Calculated properties

ordered In<sub>0.4</sub>Ga<sub>0.2</sub>Al<sub>0.4</sub>P [Cm], +0.75% biaxial strain in the (100) plane | optB88-vdW (remark: doubtful) | average electron effective mass 0.42 m0
Ba2InSbO6 [P4/mmm] | DFT-r2SCAN | average electron effective mass 0.25 m0
wurtzite aluminum antimonide | DFT-PBE | average electron effective mass 0.15 m0 [experiment: AlSb (F-43m): electron mass 0.3 m_e (optical)]
TiO<sub>2</sub> (titania) [P3<sub>1</sub>21], -0.5% uniaxial strain along [11-20] | GFN1-xTB (tight binding) | average electron effective mass 2.02 m0 [experiment: unstrained TiO2 (anatase, I41/amd): electron mass 1 m_e (approximate)]
ZrSi<sub>2</sub>N<sub>4</sub> [Pm] | DFT (LDA) (remark: doubtful: the k-points may have missed a band edge, or a crossing of bands) | average electron effective mass 1.06 m0
cadmium dolomite (Mg<sub>0.5</sub>Cd<sub>0.5</sub>CO<sub>3</sub>), +5.4% shear strain between [1-100] and [0001] | DFT-PBE | average electron effective mass 0.89 m0
LiCuS [P6<sub>3</sub>/mmc], +3% biaxial strain in the (0001) plane, other dimensions held | PBE+D3 | average electron effective mass 0.14 m0
Sc5In2N7 [I4/mmm] | DFT-PBE (remark: doubtful: the gap is so narrow that the bands may be inverted) | average electron effective mass 0.25 m0